PBEsol gives tetragonal FeRh$_{5}$ in P4/mmm, No. 123 (remark: not the ground state) a net moment of 0.40 μB/atom. PBEsol predicts that Ru5CoNi2 in I4/mmm (remark: doubtful) has a net moment of 0.21 μB/atom. PBEsol gives hexagonal InFe$_{6}$Si in P$\bar{6}$m2, No. 187 a net moment of 1.59 μB/atom. r2SCAN+D4 gives triclinic C$_{12}$H$_{12}$Br$_{2}$Cl$_{2}$CuN$_{2}$ in P$\bar{1}$, No. 2 ((001) biaxial strain, ε$_{∥}$ = +3%, ε$_{⊥}$ = 0) a net moment of 0.03 μB/atom. WC predicts that TiRhCoPb in F-43m (remark: not the ground state) has a net moment of 0.43 μB/atom. LDA (VWN) gives Fe3Al in Fm-3m (+0.75% uniaxial strain along [110]) a net moment of 1.36 μB/atom. Experiment gives unstrained Fe3Al (Fm-3m) a saturation moment per atom of 1.3 μB. r2SCAN predicts that tetragonal Ni$_{2}$PtFeMn$_{2}$ in P4mm, No. 99 has a net moment of 2.14 μB/atom. mBEEF gives orthorhombic YFe$_{2}$O in Imma, No. 74 (-1.5% uniaxial strain parallel to [010]) (remark: doubtful: the cells may be in different spin or electronic states, so their differences needn't come from the stated change) a net moment of 0.04 μB/atom.